Simulation summary

Calculations on the reaction Ge2H6(g) → GeH3* + GeH3* (dissociative adsorption) at the two atoms of one dimer (bare Si and bare Si) on 2×1-reconstructed Si(001), otherwise Cl-terminated (cell cross-section 2.36 nm² parallel to the surface) with r2SCAN+rVV10 yield a smaller of the two new germanium–silicon bond lengths in the product structure of 2.39 Å and a bond length d_Ge–Si in the reaction product (longer of two new bonds) of 2.39 Å. Calculations on a Sb substitutional on Hf (Sb_{Hf}) in monoclinic HfZrO₄ in P2₁, No. 4 (atomically ordered alloy) with DD-RSH-CAM yield a nearest-neighbor Sb-O distance (charge state +1) of 1.94 Å, an off-center displacement of Sb (charge state +1) of 0.21 Å, a nearest-neighbor Sb-O distance (charge state -1) of 2.03 Å and an off-center displacement of Sb (charge state -1) of 0.21 Å. Calculations on the gas-phase protolysis WH2Cp2 + HCl → WH2CpCl + CpH with ωB97M-V//ωB97X-D3(BJ) yield a quantum tunnelling correction factor at 100 °C from the Eckart model for the highest transition state of 1, a quantum tunnelling correction factor at 200 °C from the Eckart model for the highest transition state of 1, a quantum tunnelling correction factor at 300 °C from the Eckart model for the highest transition state of 1 and a quantum tunnelling correction factor at 400 °C from the Eckart model for the highest transition state of 1. With ωB97M-V//ωB97X-D3(BJ), we obtain for the gas-phase ion-pair formation e⁻ + AsCl2(OEt) → AsCl(OEt)⁺ + Cl⁻ + e⁻ (remark: not checked against measurements) a thermodynamic energy threshold E_thr at 0 K of 7.42 eV. With RPBE-D3//r2SCAN+rVV10, we obtain for SiCl₄ adsorbed on Ge(100)-(2×1) with one OH and one H per dimer, all OH on the same side of the row (coverage 0.78 per nm², reacted: split into SiOHCl3 (with OH from the surface, unbound) and Cl (on Ge), 1 Si-Cl bond opened) (remark: not checked against measurements; other products may be lower) a reactive adsorption energy E_ads vs. gas-phase adsorbate (more negative = stronger binding) of -1.40 eV. Calculations on Ru(0001) slab with a CN adsorbate layer (1.02 nm² of surface per periodic cell) with rev-vdW-DF2 yield an electron work function at a surface coverage of 8.8 nm⁻² of 7.38 eV, an average net Bader charge on each adsorbate at 8.8 nm^-2 of -0.48 e, an electron work function at a surface coverage of 9.8 nm⁻² of 7.75 eV, an average net Bader charge on each adsorbate at 9.8 nm^-2 of -0.46 e, an electron work function at a surface coverage of 13.8 nm⁻² of 8.46 eV and an average net Bader charge on each adsorbate at 13.8 nm^-2 of -0.37 e. Calculations on HF on rutile TiO₂(110) with a fluorinated surface of 5.2 terminal and 5.2 bridging F per nm² (intact molecule, surface coverage 0.87 nm^-2) with r2SCAN+rVV10 (remark: the surface is metastable, as it has a lower form) yield a shortest F-H···F hydrogen bond length, from the adsorbate's H to the acceptor of 1.80 Å and a largest F-H bond length change, adsorbed minus free molecule of 0.010 Å. Calculations on an O atom (bonded to 2 In and 1 Zn at 1.91 to 2.12 Å) in amorphous In-Ga-Zn oxide (In:Ga:Zn = 5:1:6) (defect-free, quenched sample 1) with HSE06 on r2SCAN geometries (remark: such values missed their lab check; a learned potential made the glass) yield a ¹⁷O QCC (C_Q) of 2.24 MHz. With PBE0-D3(BJ)//ωB97X-D3(BJ), we obtain for the gas-phase dissociative electron attachment e⁻ + CuO → Cu + O⁻ (remark: not checked against measurements) a thermodynamic energy threshold E_thr at 0 K of 1.33 eV. With LC-ωPBE-D3(BJ)/SMD//B3LYP-D4, we obtain for the aqueous cleavage of the Ge-Si bond of GeH3-SiH3 (a cluster model of SiGe) by HF (3 further explicit waters, etchant at 1 mol/L, direct path with no adduct) (remark: this method missed its lab check) a Gibbs free energy of the reactant complex relative to the separated reactants at 25 °C of 25.4 kJ mol⁻¹, a relative free energy of the TS (Ge-F formation, Ge-Si cleavage and H transfer, separated reactants = 0, 25 °C) of 177.5 kJ mol⁻¹ and a Gibbs free energy of the product complex relative to the separated reactants at 25 °C of 20.2 kJ mol⁻¹. Calculations on an O atom (bonded to 1 In, 1 Ga and 1 Zn at 1.83 to 2.12 Å) in amorphous InGaZnO4 (defect-free, quenched sample 7) with r2SCAN with semicore states (remark: such values missed their lab check; a learned potential made the glass) yield a ¹⁷O QCC (C_Q) of 5.19 MHz. Calculations on the gas-phase electron-impact dissociative ionization e + MoCl₃ → MoCl₂⁺ + Cl + 2e with PBE0-D3(BJ)//ωB97X-D3(BJ) (remark: not checked against measurements) yield a thermodynamic energy threshold E_thr at 0 K of 12.59 eV. Calculations on the reaction [C4H12NSi]* + Ru(EtCp)2 → EtCp* + [C4H12NSi]Ru(EtCp)* (Ru(EtCp)2 = bis(ethylcyclopentadienyl)ruthenium) at a full inhibitor layer of bis(dimethylamino)dimethylsilane (bound by SiMe2(NMe2)2 + H* → SiC4H12N* + C2H7N; 2.3 per nm²) on hydroxylated m-ZrO₂(1̄11) surface (4.5 bridging OH/nm²) (cell footprint 1.33 nm²) with r2SCAN+rVV10 (remark: not checked against measurements; from a constrained structure, not a true saddle; the reference layer relaxed to a lower form) yield a transition-state energy referenced to the reactants at infinite separation of 5.12 eV and a reaction barrier from the adsorbed state of 5.71 eV. With r2SCAN-D4//ωB97X-D3(BJ), we obtain for the dissociation of an isolated AsOF₃ molecule into AsOF₂ and F⁻ upon capture of a free electron (remark: not checked against measurements) a thermodynamic energy threshold E_thr at 0 K of 0.92 eV. With ωB97X-D3(BJ), we obtain for gaseous Ru(dmbd)⁺ (doublet, cation of: (2,3-dimethylbutadiene)ruthenium) a Hirshfeld charge on Ru of 0.65 e, a Hirshfeld charge on the 2,3-dimethylbutadiene ligand of 0.35 e, a Hirshfeld spin density on Ru of 1.03 and a Hirshfeld spin population on the 2,3-dimethylbutadiene ligand of -0.03. With r2SCAN on r2SCAN+rVV10 geometries, we obtain for a surface O atom (bonded to Si, and to Si of the adsorbate; 0.1 Å above the adsorbate-free surface's top heavy atom) beside the adsorbed product of the step O-H* + SiMe3(OEt) → O-SiMe2(OEt)* + CH4 on hydroxylated α-cristobalite SiO₂(101) (single silanols, 4.9 OH/nm²) (adsorbate coverage of 0.61 per nm²) (remark: the product may have lower forms) a ground-state QTAIM charge of O of -1.63 e and an atoms-in-molecules (AIM) charge on O with the core vacancy present and its charge counted of -0.90 e.